r2SCAN run on Au₂As (Fm-3m, no. 225) finished: elastic modulus C44 = 12.23 GPa, ν_VRH = 0.456, longitudinal wave velocity of the polycrystalline aggregate = 3.034 km s⁻¹, isotropic aggregate VS = 0.862 km s⁻¹, Debye temperature from elastic constants = 107.5 K
SOGGA11 run on delta′-Ti₂N (I4₁/amd, no. 141), -3% biaxial strain in the (100) plane, other dimensions held finished: density of states N(E) averaged over approximately EF ± 0.2 eV = 0.446 states/eV per atom, strain energy Es = 33.38 meV per atom, average in-plane stress (tensile positive) = -14.24 GPa
PET-MAD-S 1.6 (machine-learned potential) run on Ag2CuIn (F-43m) finished: formation enthalpy = 0.05 eV atom⁻¹
SevenNet-l3i5 (machine-learned potential) run on Sn₄Se₂STe (Cmmm, no. 65), on the lattice of Pb4Se2STe (remark: without LO-TO splitting) finished: highest phonon wavenumber at q = 0 (without LO–TO splitting) = 140 1/cm
DD-PBE0 run on MgY₂O₄ (Cmce, no. 64) finished: calculated lowest direct bandgap = 6.469 eV
HSE06 run on Be₂SSe (I-42d, no. 122), at 5 GPa finished: calculated band-gap energy = 3.60 eV
r2SCAN+rVV10 run on KNa₄CuO₂Se (P4/mmm, no. 123) finished: mean atomic volume = 20.4 Å3/atom
PET-MAD-S 1.6 (machine-learned potential) run on Co₂SbAsSe₂ (P2₁, no. 4), on the lattice of Co2SbAsS2 (remark: without LO-TO splitting) finished: highest phonon wavenumber at q = 0 (without LO–TO splitting) = 338 1/cm